When a freestanding (101)-oriented HfO2 thin film 8 cation layers thick, cut from the ferroelectric orthorhombic Pca2_1 phase (polar axis ∥ c, H2O adsorbed on both sides (3 per side per 36 Å² cell), the positive side losing 1 H⁺ per cell to the negative side) is calculated with r²SCAN+rVV10 (remark: not checked against measurements), the average M–O_3c bond length on the positive polar face is 2.08 Å, the average Bader charge of O_3c on the P+ surface is -1.32 e, the mean bond distance of OH with 1 neighboring cation at the surface with positive polarization charge is 1.99 Å, the average Bader charge q_B of OH attached to 1 cation on the positively polarised face is -0.67 e, the mean bond distance to the cations for 2-coordinate OH on the positively polarised face is 2.18 Å and the Bader charge averaged over OH species bonded to 2 cations at the surface with positive bound charge is -0.69 e.
We ran r²SCAN+rVV10 on a freestanding (001)-oriented ZrO2 thin film 6 cation layers thick, cut from the ferroelectric orthorhombic Pca2_1 phase (polar axis: c, substitution: O → NH, number per face per cell: 2, cell area: 27 Å², face labels: by as-cut polarization) (remark: not checked against measurements; the film left that phase as it relaxed, and what it became depends on the search) and found that its average M–O_3c bond length on the positive polar face is 2.11 Å and its average Bader charge of O_3c on the P+ surface is -1.33 e.